Calculated properties

compound & symmetry & case & theory & remark & isotropic component of the ⁹¹Zr hyperfine tensor [MHz] \\
\hline
ordered Hf$_{0.5}$Zr$_{0.5}$O$_2$ & Pc, #7 & oxygen vacancy next to nitrogen substituting for oxygen, polar orthorhombic phase, Hf and Zr in alternate (001) planes, charge 0, spin 1/2, on the O site with 1 Hf and 2 Zr at a mean 2.11 Å and the O site with 2 Hf and 2 Zr at a mean 2.19 Å, about C1 symmetry, nucleus: Zr with 5 O at 2.04 to 2.26 Å and 1 N at 2.07 Å, 3.93 Å from the atom with the most spin & DD-PBE0 on HSE06 geometries & the isotropic part is numerically unsure by about 3 MHz; the isotropic part lacks core polarization & -14.0 \\